First-principles data

Q: What does PET-OMAD-S (machine-learned potential) give for Ag2Cu3Al5 [Cm] (-2.4% biaxial strain in the (100) plane, other dimensions held)?
A: The strain energy per atom is 14.10 meV atom⁻¹ and the mean in-plane stress σ_∥ (positive = tensile) is -6.670 GPa.

Q: What does GFN1-xTB (tight binding) give for SnPb4Se5 [R-3m, rhombohedral] (+1.2% strain applied along the [1-100] axis)?
A: The strain energy per atom is 0.686 meV atom⁻¹ and the uniaxial stress (tension positive) is 0.728 GPa.

Task: estimate the PET-OMAD-S (machine-learned potential) result for HfZr3Sb2P2 [P3m1] (-0.5% biaxial strain in the (10-10) plane).
Answer: strain energy per atom 0.664 meV atom⁻¹ and mean in-plane stress σ_∥ (positive = tensile) -1.024 GPa

Q: What does SevenNet-0+D3(BJ) (machine-learned potential) give for lithium nitrate (LiNO3) [R-3c, rhombohedral] (+1.5% strain applied along the [1-100] axis)?
A: The strain energy per atom is 0.595 meV atom⁻¹ and the uniaxial stress (tension positive) is 1.310 GPa.